First-principles data

Q: What does MACE-MPA-0+D3(BJ) (machine-learned potential) give for the (11-20) surface plane of MgScAlO4 (magnesium scandium aluminum oxide) in R3m (8.1 Å thin film)?
A: The surface energy per unit area is 1.55 J/m2.

Task: estimate the DFT-PBE result for the Cd2AsCl(11-20) surface in P3m1 (9.0 Å thin film).
Answer: CBM depth below vacuum 4.37 eV

Task: estimate the DFT (LDA) result for the (110) surface plane of Sc2AlN3 (scandium aluminum nitride) in I4/mmm (8.8 Å thin film) (remark: doubtful: it includes the strain energy of another functional's geometry).
Answer: surface energy per unit area 1.35 J/m2

Task: estimate the DFT-r2SCAN result for the (101) surface plane of khatyrkite (Al2Cu) (5.6 Å thin film).
Answer: average nearest-neighbor distance 2.460 Å, separation of the film's two opposite outermost atomic planes 4.218 Å and shortest nearest-neighbor distance 2.407 Å

Q: What does DFT-r2SCAN give for a neutral Ni vacancy defect (Vac_Ni) in ZrRuNiSi2 (zirconium ruthenium nickel silicide) in I-4m2 (25-atom supercell, elemental reference states)?
A: The energy of formation is 2.33 eV.

Task: estimate the vdW-DF result for the (010) surface of NiAgAl2 in C2/m (4.3 Å film).
Answer: E_vac − EF 4.13 eV

Q: What does PBEsol+D3(BJ) give for In3Al2GaS2Se4 in Cm (remark: doubtful: it includes the strain energy of another functional's geometry)?
A: The formation enthalpy is -0.55 eV per atom.

Task: estimate the DFT (LDA) result for neutral interstitial Al (Al_i) in ordered AlSe0.5S0.5 in R3m (cell size N_atoms = 28) (remark: doubtful).
Answer: total spin moment per cell 0.000 μ_B and largest single-site spin moment (m_max) 0.000 μ_B

Task: estimate the DFT-PBEsol result for a neutral In vacancy (next to 4 P) in In5P4Sb in I-4 (30-atom cell) (remark: doubtful).
Answer: total spin moment per cell 0.366 μ_B and largest single-site spin moment (m_max) 0.025 μ_B

Task: estimate the PET-OMAD-S (machine-learned potential) result for a neutral Cd vacancy in CdZn5 in P-6m2 (24-atom cell, Cd-rich).
Answer: energy of formation 0.00 eV

Task: estimate the DFT-r2SCAN result for the GeSb2Se2Te2(10-11) surface in R-3m (10.6 Å thin film).
Answer: average nearest-neighbor distance 2.711 Å, separation of the film's two opposite outermost atomic planes 11.41 Å and shortest nearest-neighbor distance 2.497 Å

Q: What does DFT-PBEsol give for the cubic Na3Bi(110) surface (8.1 Å thin film)?
A: The average nearest-neighbor distance is 3.165 Å, the separation of the film's two opposite outermost atomic planes is 5.760 Å and the shortest nearest-neighbor distance is 3.108 Å.

Task: estimate the DFT-PBE result for the ordered Hf0.5Zr0.5Si(010) surface in P2_1/m (7.6 Å thin film).
Answer: mean density of states in a window of roughly ±0.2 eV centred on EF 0.476 states/eV per atom

Task: estimate the DFT-PBE result for the (110) surface of MoNi in P4/mmm (5.5 Å film).
Answer: mean density of states in a window of roughly ±0.2 eV centred on EF 1.232 states/eV per atom

Q: What does PBE+D3(BJ) give for a sheet of BiSbTe3 in P2/m (2 layers)?
A: The energy of cleavage is 0.43 J/m2.

Task: estimate the PET-OMat-S (machine-learned potential) result for the Co-Pt-Ni compound CoPtNi in I4mm (remark: without LO-TO splitting).
Answer: highest-frequency Γ mode without LO–TO splitting 257 1/cm

Task: estimate the DFT-r2SCAN result for the (001) surface of AgReO4 in I41/a (8.5 Å film).
Answer: average nearest-neighbor distance 1.874 Å, separation of the film's two opposite outermost atomic planes 7.827 Å and shortest nearest-neighbor distance 1.733 Å

Task: estimate the DFT-PBEsol result for neutral Ni on the Al site (Ni_Al) (14-fold site) in Ru-Co-Ni-Al compound Ru2CoNiAl4 in R-3m (cell size N_atoms = 32).
Answer: mean density of states in a window of roughly ±0.4 eV centred on EF 0.400 states/eV per atom, spin polarization P close to the Fermi level -6.78 %, total spin moment per cell 1.435 μ_B and largest single-site spin moment (m_max) 0.515 μ_B

Task: estimate the DFT-r2SCAN result for ordered SiS0.25Se1.75 in C2.
Answer: crystallographic density Dx 3.716 g cm⁻³, average nearest-neighbor distance 2.253 Å, unit-cell parameter a 10.75 Å, unit-cell edge length b 5.880 Å, unit cell dimension c 10.85 Å and ∠(a, c) of the conventional cell 114.7 deg

Task: estimate the DFT-PBEsol result for In2AlGaO6 (indium aluminum gallium oxide) in R3.
Answer: VRH shear modulus G 82.68 GPa, Young's modulus E in the Hill approximation 217.3 GPa, highest Gamma-point phonon wavenumber of the calculated cell 645.6 1/cm, E_mix (ref. InGaO3 and InAlO3, both R32) -1.159 meV per atom, Poisson's ratio (Hill) 0.314 and polycrystalline longitudinal sound velocity 6.883 km s⁻¹

Q: What does DFT-PBE give for Ag2TaNbO6 (silver tantalum niobium oxide) in C2?
A: The V/N is 16.7 Å3/atom.

Task: estimate the DFT-PBEsol result for the (110) surface plane of Mn2V2O7 (manganese vanadium oxide) in C2/m (10.0 Å thin film).
Answer: largest single-site spin moment (m_max) 3.807 μ_B

Q: What does DFT-PBEsol give for a neutral Sb vacancy defect (Vac_Sb) in Ni2Zn2SbAs in P4mm (cell size N_atoms = 24)?
A: The average outward displacement of the defect's nearest neighbors is 0.040 Å and the largest displacement of a host atom is 0.096 Å.

Q: What does DFT-PBE give for ZnCdSSe in Pm?
A: The highest Gamma-point phonon wavenumber of the calculated cell is 271.4 1/cm and the E_mix (ref. Zn2SSe and Cd2SSe, both R3m) is 14.95 meV per atom.

Task: estimate the DFT (LDA) result for a sheet of WReMoS3Se3 (remark: doubtful: it includes the strain energy of another functional's geometry).
Answer: formation enthalpy -0.63 eV per atom

Q: What does DFT-PBEsol give for a nanosheet of Hf3S5Se in R3 (number of layers: 3)?
A: The directionally averaged hole effective mass (harmonic mean) is 0.242 m_e.

Q: What does DFT-PBE give for a neutral O vacancy in CdHfO3 in R3c (70-atom cell, from the pure elements) (remark: doubtful: it includes the strain energy of another functional's geometry)?
A: The energy of formation is 4.36 eV.

Task: estimate the DFT-PBEsol result for the (010) surface plane of Ba2LaNbO6 (barium lanthanum niobium oxide) in C2/m (9.1 Å thin film).
Answer: surface energy per unit area 1.14 J/m2

Task: estimate the DFT-PBEsol result for the (010) surface of Ti2SiGe in P-6m2 (5.2 Å film).
Answer: surface energy per unit area 1.81 J/m2

Task: estimate the DFT-PBE result for the (11-20) surface of wurtzite InN in P63mc (5.4 Å film).
Answer: average nearest-neighbor distance 2.110 Å, separation of the film's two opposite outermost atomic planes 3.668 Å and shortest nearest-neighbor distance 2.082 Å

Task: estimate the SevenNet-0 (machine-learned potential) result for W2Si3Ge in Amm2.
Answer: V/N 14.1 Å3/atom

Q: What does DFT-PBE give for the CuZnSSe(11-20) surface in P3m1 (5.7 Å thin film)?
A: The E_vac − EF is 5.63 eV.